Simulation summary

Compound & Case & Functional & Remark & Result \\
\hline
bare (110) face of RuAl & surface Ru atom (bonded to 6 Al and 4 Ru, and to C of the adsorbate; level with the adsorbate-free surface's top heavy atom; one of 2 alike) beside reacted CF (split into C (on Al and Ru) and F (on Al and Ru)), areal coverage of 1.00 per square nanometer & PBEsol ΔSCF on r2SCAN+rVV10 geometries & its lab check passed, but had no case like this; its calibration, in a metal, may not carry over; other products may be lower & ruthenium 3d5/2 electron binding energy below the Fermi level after calibration against a single experimental peak 279.15 eV \\
(2×2)-O_hcp/Ru(0001) at θ_O = 0.25 & surface Ru atom (bonded to O and 9 Ru, and to 2 C of the adsorbate; 0.9 Å below the adsorbate-free surface's top heavy atom; one of 3 alike) beside intact adsorbed benzene, areal coverage of 0.99 per square nanometer & r2SCAN ΔSCF on r2SCAN+rVV10 geometries & its lab check passed, but had no case like this & ruthenium 3d5/2 electron binding energy below the Fermi level after calibration against a single experimental peak 280.07 eV; ruthenium 3d5/2 core-electron binding energy shift (ΔCEBE) from the same level in the substrate 0.07 eV; ΔBE_initial(Ru 3d5/2) vs. substrate peak 0.05 eV; Ru 3d5/2 XPS shift due to final-state effects, measured from the substrate's own peak 0.02 eV \\